DFT results

r2SCAN+rVV10 run on perovskite compound LaGaO3, orthorhombic Pnma, zero stress (remark: not checked against measurements) finished: CN_eff(Ga) = 6, maximum displacement d_max of Ga from its ideal site = 0.00 angstrom, maximum displacement d_max of O from its ideal site = 0.39 angstrom
r2SCAN+rVV10 run on antipolar orthorhombic (Pbca) ZrO2 with Ga on 6.25% of the cation sites and Nb on 6.25% of the cation sites, stress-free, one quasi-random Zr28Ga2Nb2O64 cell finished: CN_eff(Ga) = 5.9, average length of bonds to Ga = 2.054 angstrom, CN_eff(Zr) = 6.8, average length of bonds to Zr = 2.146 angstrom, CN_eff(Nb) = 6.6, average length of bonds to Nb = 2.046 angstrom
r2SCAN+rVV10 run on La-doped wurtzite GaN with La on 16.7% of cation sites, (0001) layer biaxially strained by 0%, one Ga40La8N48 quasirandom cell, no configurational averaging finished: CN_eff(Ga) = 3.9, average length of bonds to Ga = 1.965 angstrom, CN_eff(La) = 4.0, average length of bonds to La = 2.347 angstrom, CN_eff(N) = 3.5, average length of bonds to N = 1.978 angstrom
r2SCAN+rVV10 run on calcium and silicon co-doped zinc blende GaN, 4.17 at.% Ca and 4.17 at.% Si on the cation sublattice, fully relaxed, single Ga44Ca2Si2N48 SQS finished: CN_eff(Ga) = 4.0, average length of bonds to Ga = 1.946 angstrom, CN_eff(Si) = 4.0, average length of bonds to Si = 1.776 angstrom, CN_eff(Ca) = 4.0, average length of bonds to Ca = 2.213 angstrom